DFT-r2SCAN predicts that the Lu$_{2}$Ni$_{3}$Si (10$\bar{1}$0) surface (space group P6$_{3}$/mmc, no. 194) (no spin) has a γ$_{surf}$ of 1.75 J m-2.